Computed values

transition state of boron in-diffusion at the silicon-terminated PtSi(011) surface, b < a < c, B coverage 1.3 nm⁻², between the lowest-energy site at depth ≤ 2.37 Å and that at 2.37–4.73 Å | rev-vdW-DF2 | lower of the two B vibrational frequencies perpendicular to the path (host atoms fixed): 583 cm^-1 | frequency ν of the stiffer of the two B vibrations perpendicular to the diffusion path, host held fixed: 815 cm^-1
β-Si3N4(0001) surface with 6.0 NH2 groups and 6.0 NH groups per nm², etch step (*N)SnF3 + HF(g) → *NH + SnF4(g) (HF breaking the last Sn-N back bond; once the site has reacted with 2 HF; Sn in place of the reacting Si atom; the site also has a dative bond to *NH; the site also has a dative bond to *NH2), 1.50 nm² surface cell | r2SCAN+rVV10 (remark: not checked against measurements) | initial-state adsorption energy E_ad (negative for binding): -0.91 eV
amorphous Ga-Zn mixed oxide with a molar Ga-to-Zn ratio of 1:2, O atom (bonded to 2 Ga and 2 Zn; 3.55 Å from the defect) at an O vacancy (charge 0; the missing O was bonded to 4 Zn; nearest metals Zn at 1.4 Å, Zn at 1.4 Å, Zn at 1.7 Å, Zn at 3.1 Å and Zn at 3.4 Å) | HSE06 on r2SCAN geometries (remark: such values missed their lab check; a learned potential made the glass) | C_Q (e²qQ/h) of ¹⁷O: -3.76 MHz
Al2MgO4 spinel (Fd-3m), C atom occupying an O lattice site | DD-RSH-CAM (remark: this charge state isn't settled) | nearest-neighbor C-O distance (charge state +6): 1.26 Å | displacement of C from the lattice site in charge state +6: 2.56 Å